{"compound": "Ag2SbSe3", "space_group": "C2/m", "system": "(021) surface", "method": "r²SCAN+rVV10", "WF [eV]": 5.32}
{"compound": "Ir2InB2", "space_group": "I4/mmm, No. 139", "system": "(0 0 1) surface", "method": "r²SCAN", "WF [eV]": 3.66}
{"compound": "Ac2Ge2Te", "space_group": "R-3m", "system": "(01-12) surface", "method": "r²SCAN+D4", "WF [eV]": 3.43}
{"compound": "TiWB", "space_group": "Cmcm, No. 63", "system": "(1 5 1) surface", "method": "r²SCAN", "WF [eV]": 3.84}
{"compound": "Nb2Rh5", "space_group": "Cmmm, No. 65", "system": "(1 3 1) surface", "method": "r²SCAN", "WF [eV]": 4.43}
{"compound": "LaPd4Sb2", "space_group": "P4_2/mnm, No. 136", "system": "(3 1 0) surface", "method": "r²SCAN", "WF [eV]": 3.94}
{"compound": "Li6Au", "space_group": "Cmcm, No. 63", "system": "(2 2 1) surface", "method": "r²SCAN", "WF [eV]": 2.98}
{"compound": "Hf5N2", "space_group": "C2/c, No. 15", "system": "(2 2 -1) surface", "method": "r²SCAN", "WF [eV]": 3.98}
{"compound": "NbMoC", "space_group": "Fdd2, No. 43", "system": "(1 1 0) surface", "method": "r²SCAN", "WF [eV]": 3.60}
{"compound": "Hf3GaC", "space_group": "Cmcm", "system": "(011) surface", "method": "r²SCAN", "WF [eV]": 3.73}
{"compound": "Al2VO5", "space_group": "Cmcm", "system": "(001) surface", "method": "r²SCAN", "WF [eV]": 5.68}
{"compound": "Nb3Ir", "space_group": "Pm-3n", "system": "(111) surface", "method": "r²SCAN", "WF [eV]": 3.81}